Relaxed structures from a DFT study of Ruddlesden-Popper Sr5Ti4O13 with 2 Pb for Sr in 2 formula units; lowest arrangement found, stress-free

They can include metastable forms, forms that only their symmetry keeps from distorting, and reference structures, such as a clean host or a free molecule. Many lattices were held, and may come from another functional. Learned potentials proposed many of the starting structures, and made any amorphous part.

A crystal, started in the Ruddlesden–Popper n = 4 structure (PbSr4Ti4O13), loosely relaxed in PBEsol with the lattice free:
{"group": "P2", "cell": {"a": 5.511, "b": 5.506, "c": 18.172, "beta": 97.8}, "sites": [["O", "1b", 0, 0.5188, 0.5], ["O", "1d", 0.5, 0.9827, 0.5], ["O", "2e", 0.0911, 0.2344, 0.1752], ["O", "2e", 0.0997, 0.483, 0.7162], ["O", "2e", 0.1226, 0.7374, 0.1823], ["O", "2e", 0.1616, 0.5208, 0.9323], ["O", "2e", 0.1826, 0.7686, 0.3876], ["O", "2e", 0.223, 0.2692, 0.3952], ["O", "2e", 0.2756, 0.2315, 0.6036], ["O", "2e", 0.2893, 0.973, 0.0646], ["O", "2e", 0.3172, 0.7313, 0.6114], ["O", "2e", 0.3783, 0.7641, 0.8215], ["O", "2e", 0.4046, 0.257, 0.8289], ["O", "2e", 0.411, 0.018, 0.284], ["Pb", "2e", 0.273, 0.5242, 0.0706], ["Sr", "1b", 0, 0.9997, 0.5], ["Sr", "1d", 0.5, 0.5019, 0.5], ["Sr", "2e", 0.1061, 0.002, 0.7146], ["Sr", "2e", 0.2083, 0.0029, 0.9252], ["Sr", "2e", 0.3931, 0.5017, 0.2848], ["Ti", "2e", 0.0572, 0.5009, 0.608], ["Ti", "2e", 0.1622, 0.5034, 0.8245], ["Ti", "2e", 0.3382, 0.005, 0.1739], ["Ti", "2e", 0.4438, 0.0022, 0.3915]]}

A crystal, started in the Ruddlesden–Popper n = 4 structure (PbSr4Ti4O13), loosely relaxed in PBEsol with the lattice free:
{"group": "C2", "cell": {"a": 35.985, "b": 5.5, "c": 5.519, "beta": 90.87}, "sites": [["O", "4c", 0.0322, 0.7283, 0.751], ["O", "4c", 0.0339, 0.2593, 0.1892], ["O", "4c", 0.0854, 0.0046, 0.4884], ["O", "4c", 0.0871, 0.5126, 0.467], ["O", "4c", 0.0898, 0.9843, 0.9935], ["O", "4c", 0.0913, 0.4868, 0.9689], ["O", "4c", 0.1419, 0.2436, 0.2577], ["O", "4c", 0.142, 0.7534, 0.716], ["O", "4c", 0.1933, 0.5076, 0.0015], ["O", "4c", 0.1938, 0.0084, 0.9833], ["O", "4c", 0.1981, 0.4898, 0.502], ["O", "4c", 0.1987, 0.9891, 0.4835], ["O", "4c", 0.25, 0.2498, 0.2267], ["Pb", "4c", 0.0351, 0.2708, 0.7614], ["Sr", "4c", 0.0374, 0.755, 0.2404], ["Sr", "4c", 0.1424, 0.2491, 0.7455], ["Sr", "4c", 0.1428, 0.7493, 0.2455], ["Sr", "4c", 0.2499, 0.2438, 0.75], ["Ti", "4c", 0.0867, 0.7536, 0.7455], ["Ti", "4c", 0.0879, 0.2533, 0.2485], ["Ti", "4c", 0.1953, 0.7468, 0.75], ["Ti", "4c", 0.1965, 0.2454, 0.2496]]}

A crystal, started in the Ruddlesden–Popper n = 4 structure (PbSr4Ti4O13), loosely relaxed in PBEsol with the lattice free:
{"group": "P2_1", "cell": {"a": 5.514, "b": 5.512, "c": 18.16, "beta": 98.33}, "sites": [["O", "2a", 0.042, 0.7294, 0.1025], ["O", "2a", 0.0556, 0.2297, 0.1037], ["O", "2a", 0.0725, 0.4981, 0.5643], ["O", "2a", 0.1258, 0.4806, 0.7838], ["O", "2a", 0.1451, 0.2449, 0.3258], ["O", "2a", 0.1566, 0.7392, 0.3292], ["O", "2a", 0.2737, 0.4858, 0], ["O", "2a", 0.3306, 0.4897, 0.2162], ["O", "2a", 0.3415, 0.2303, 0.6794], ["O", "2a", 0.354, 0.7318, 0.6824], ["O", "2a", 0.4399, 0.7425, 0.8865], ["O", "2a", 0.4532, 0.2428, 0.8874], ["O", "2a", 0.4758, 0.4645, 0.4328], ["Pb", "2a", 0.4795, 0.0157, 0.4287], ["Sr", "2a", 0.0439, 0.9964, 0.5749], ["Sr", "2a", 0.1455, 0.9966, 0.7855], ["Sr", "2a", 0.2506, 0.9939, 0.0002], ["Sr", "2a", 0.3548, 0.9979, 0.2152], ["Ti", "2a", 0.0877, 0.4996, 0.6739], ["Ti", "2a", 0.1968, 0.4973, 0.8912], ["Ti", "2a", 0.3024, 0.4985, 0.1078], ["Ti", "2a", 0.4088, 0.5019, 0.3248]]}

A crystal, started in the Ruddlesden–Popper n = 4 structure (PbSr4Ti4O13), loosely relaxed in PBEsol with the lattice free:
{"group": "Cm", "cell": {"a": 5.516, "b": 35.922, "c": 5.513, "beta": 90.46}, "sites": [["O", "2a", 0.0265, 0.5, 0.521], ["O", "2a", 0.4879, 0.5, 0.9791], ["O", "4b", 0.0257, 0.1081, 0.0189], ["O", "4b", 0.0352, 0.2836, 0.5206], ["O", "4b", 0.2531, 0.3384, 0.2443], ["O", "4b", 0.2538, 0.4417, 0.7529], ["O", "4b", 0.2538, 0.0542, 0.7462], ["O", "4b", 0.2586, 0.3421, 0.7484], ["O", "4b", 0.2589, 0.1654, 0.2466], ["O", "4b", 0.2606, 0.1615, 0.7527], ["O", "4b", 0.2606, 0.4462, 0.2534], ["O", "4b", 0.261, 0.0498, 0.2462], ["O", "4b", 0.4876, 0.2823, 0.9718], ["O", "4b", 0.4897, 0.108, 0.48], ["Pb", "4b", 0.479, 0.2856, 0.5259], ["Sr", "2a", 0.0002, 0.5, 0.0024], ["Sr", "2a", 0.4996, 0.5, 0.5033], ["Sr", "4b", 0.0008, 0.2875, 0.0019], ["Sr", "4b", 0.4972, 0.3923, 0.505], ["Sr", "4b", 0.4981, 0.1072, 0.0046], ["Ti", "4b", 0.4924, 0.1624, 0.5058], ["Ti", "4b", 0.4956, 0.3371, 0.0092], ["Ti", "4b", 0.4962, 0.054, 0.5051], ["Ti", "4b", 0.4963, 0.4458, 0.0053]]}

A crystal, started in the Ruddlesden–Popper n = 4 structure (PbSr4Ti4O13), relaxed in r2SCAN+rVV10 with the lattice free:
{"group": "P-1", "cell": {"a": 5.513, "b": 5.521, "c": 18.207, "alpha": 90.96, "beta": 97.89, "gamma": 90.38}, "sites": [["O", "2i", 0.036, 0.4964, 0.6066], ["O", "2i", 0.0449, 0.1851, 0.0682], ["O", "2i", 0.0615, 0.9969, 0.6132], ["O", "2i", 0.1306, 0.0341, 0.8178], ["O", "2i", 0.1598, 0.5355, 0.8245], ["O", "2i", 0.162, 0.2509, 0.284], ["O", "2i", 0.2406, 0.2344, 0.5], ["O", "2i", 0.3453, 0.4863, 0.1712], ["O", "2i", 0.3559, 0.2797, 0.716], ["O", "2i", 0.3709, 0.992, 0.179], ["O", "2i", 0.4229, 0.2527, 0.9353], ["O", "2i", 0.4401, 0.9809, 0.3907], ["O", "2i", 0.4659, 0.4811, 0.3974], ["Pb", "2i", 0.0193, 0.7578, 0.0693], ["Sr", "2i", 0.1472, 0.7426, 0.2848], ["Sr", "2i", 0.2496, 0.7505, 0.4998], ["Sr", "2i", 0.352, 0.7571, 0.7143], ["Sr", "2i", 0.4571, 0.7604, 0.9256], ["Ti", "2i", 0.0932, 0.2433, 0.1758], ["Ti", "2i", 0.1971, 0.2485, 0.3925], ["Ti", "2i", 0.3039, 0.252, 0.6088], ["Ti", "2i", 0.4095, 0.2577, 0.8256]]}

A crystal, started in the Ruddlesden–Popper n = 4 structure (PbSr4Ti4O13), relaxed in LDA with the lattice free:
{"group": "P-1", "cell": {"a": 5.448, "b": 5.458, "c": 18.022, "alpha": 90.92, "beta": 97.97, "gamma": 90.27}, "sites": [["O", "2i", 0.0289, 0.4858, 0.6067], ["O", "2i", 0.0405, 0.1879, 0.0676], ["O", "2i", 0.0724, 0.9867, 0.6144], ["O", "2i", 0.1312, 0.0339, 0.8174], ["O", "2i", 0.1617, 0.2552, 0.2838], ["O", "2i", 0.1674, 0.5352, 0.8247], ["O", "2i", 0.2383, 0.2315, 0.5001], ["O", "2i", 0.3383, 0.4917, 0.1702], ["O", "2i", 0.3602, 0.2806, 0.7163], ["O", "2i", 0.3697, 0.9985, 0.1789], ["O", "2i", 0.4277, 0.2498, 0.9359], ["O", "2i", 0.4292, 0.9736, 0.3905], ["O", "2i", 0.4735, 0.4738, 0.3982], ["Pb", "2i", 0.0197, 0.757, 0.0692], ["Sr", "2i", 0.1452, 0.7432, 0.2845], ["Sr", "2i", 0.2493, 0.751, 0.4997], ["Sr", "2i", 0.3548, 0.7559, 0.7148], ["Sr", "2i", 0.4597, 0.7605, 0.9254], ["Ti", "2i", 0.0911, 0.2436, 0.1756], ["Ti", "2i", 0.1971, 0.2477, 0.3925], ["Ti", "2i", 0.304, 0.2529, 0.609], ["Ti", "2i", 0.4114, 0.2576, 0.8262]]}

A crystal, started in the Ruddlesden–Popper n = 4 structure (PbSr4Ti4O13), loosely relaxed in PBEsol with the lattice free:
{"group": "P-1", "cell": {"a": 5.505, "b": 5.514, "c": 18.18, "alpha": 90.85, "beta": 98.01, "gamma": 90.43}, "sites": [["O", "2i", 0.0307, 0.49, 0.6068], ["O", "2i", 0.0411, 0.1901, 0.068], ["O", "2i", 0.0681, 0.9908, 0.6143], ["O", "2i", 0.1316, 0.033, 0.8174], ["O", "2i", 0.1631, 0.2539, 0.2839], ["O", "2i", 0.1647, 0.5346, 0.8243], ["O", "2i", 0.2378, 0.232, 0.5], ["O", "2i", 0.3407, 0.4903, 0.1705], ["O", "2i", 0.3596, 0.2803, 0.7161], ["O", "2i", 0.3697, 0.9965, 0.1788], ["O", "2i", 0.4272, 0.2506, 0.9355], ["O", "2i", 0.4336, 0.9754, 0.3908], ["O", "2i", 0.472, 0.4756, 0.3983], ["Pb", "2i", 0.0183, 0.76, 0.0699], ["Sr", "2i", 0.1439, 0.7455, 0.2848], ["Sr", "2i", 0.2491, 0.7511, 0.4997], ["Sr", "2i", 0.3556, 0.7542, 0.7144], ["Sr", "2i", 0.4602, 0.7588, 0.9253], ["Ti", "2i", 0.09, 0.2461, 0.1757], ["Ti", "2i", 0.195, 0.2506, 0.3925], ["Ti", "2i", 0.3066, 0.2504, 0.609], ["Ti", "2i", 0.4127, 0.2554, 0.826]]}

A crystal, started in the Ruddlesden–Popper n = 4 structure (PbSr4Ti4O13), loosely relaxed in PBEsol with the lattice free:
{"group": "C2", "cell": {"a": 35.973, "b": 5.512, "c": 5.508, "beta": 90.69}, "sites": [["O", "2a", 0, 0.9818, 0], ["O", "2b", 0, 0.5251, 0.5], ["O", "4c", 0.0516, 0.2706, 0.7722], ["O", "4c", 0.0519, 0.237, 0.2719], ["O", "4c", 0.0562, 0.7706, 0.7384], ["O", "4c", 0.0565, 0.7371, 0.239], ["O", "4c", 0.108, 0.4826, 0.5137], ["O", "4c", 0.1082, 0.0245, 0.0077], ["O", "4c", 0.1591, 0.761, 0.2704], ["O", "4c", 0.1599, 0.7438, 0.7743], ["O", "4c", 0.1633, 0.2636, 0.2528], ["O", "4c", 0.1643, 0.249, 0.759], ["O", "4c", 0.2164, 0.5334, 0.5123], ["O", "4c", 0.2177, 0.9814, 0.0381], ["Pb", "4c", 0.2144, 0.9824, 0.4818], ["Sr", "2a", 0, 0.5021, 0], ["Sr", "2b", 0, 0.0001, 0.5], ["Sr", "4c", 0.1073, 0.5001, 0.9989], ["Sr", "4c", 0.1077, 0, 0.4976], ["Sr", "4c", 0.2126, 0.5016, 0.001], ["Ti", "4c", 0.0541, 0.4991, 0.4973], ["Ti", "4c", 0.0542, 0.0003, 0.9961], ["Ti", "4c", 0.1625, 0.4974, 0.4987], ["Ti", "4c", 0.1629, 0.9991, 0.9963]]}

A crystal, started in the Ruddlesden–Popper n = 4 structure (26 O, 2 Pb, 8 Sr and 8 Ti atoms), loosely relaxed in PBEsol with the lattice free:
44
Lattice="3.8958 3.894 0.0206 3.8962 -3.8944 -0.0062 -1.9809 -2.0086 -18.001" pbc="T T T"
Sr -0.039 -3.934 -17.999
O 1.886 -2.086 -17.987
O -1.873 -1.963 -17.994
O 3.892 -2.172 -16.116
O 2.084 -0.082 -16.083
O 1.799 -3.977 -15.998
Ti 1.898 -1.974 -16.03
Ti 5.783 -1.976 -16.042
O -0.005 -1.89 -15.969
Sr 3.848 -3.927 -14.127
O 2.025 -1.999 -14.097
Sr 3.845 -0.027 -14.102
O 1.856 1.812 -14.083
O -0.019 -2.103 -12.261
O 2.006 -3.986 -12.205
Ti 1.906 -1.959 -12.119
O 3.869 -2.003 -12.072
Ti 5.785 -1.96 -12.138
O 1.835 -0.098 -12.138
Sr 3.855 -3.93 -10.341
Pb 3.859 0.118 -10.263
O 2.08 1.82 -10.185
O 1.772 -2.102 -10.149
O 4.016 -3.73 -7.839
O 3.971 -0.131 -7.773
Pb 5.698 -1.947 -7.706
Sr 1.964 -1.937 -7.647
Ti 3.876 -3.891 -5.869
O 4.009 1.963 -5.881
O 2.001 0.029 -5.777
Ti 3.879 0.023 -5.833
O 5.903 0.004 -5.832
O 3.917 -1.939 -5.726
Sr 1.952 -1.94 -3.865
Sr 5.847 -1.933 -3.873
O 0.005 -0.078 -3.885
O 3.994 0.079 -3.875
Ti 3.887 -3.872 -1.957
O 4.065 -1.955 -2.007
O 1.989 -0.137 -1.992
Ti 3.879 0.022 -1.928
O 5.886 0.119 -1.87
O 3.808 1.939 -1.856
Sr 5.833 -1.933 0.002
